When Sr2BiSbO4BrCl (space group Pm, monoclinic) is calculated with DFT-PBEsol, the hole mass (harmonic mean over directions) is 1.423 m_e and the energy of mixing from Sr2Sb2O4BrCl and Sr2Bi2O4BrCl in the Pm structure is -1.153 meV/atom. When Sn2GeSSe5 (space group Cm, monoclinic) is calculated with r2SCAN+D3(BJ) (remark: doubtful: two programs disagree under rev-vdW-DF2), the hole mass (harmonic mean over directions) is 0.434 m_e. We ran DFT-r2SCAN on CaCu3Si2Ge2O12 (space group C2/m, monoclinic) (remark: doubtful) and found that its hole mass (harmonic mean over directions) is 4.831 m_e. We ran LAK on Li3Ba2NbN4 (space group C2/c) (remark: doubtful) and found that its hole mass (harmonic mean over directions) is 1.927 m_e.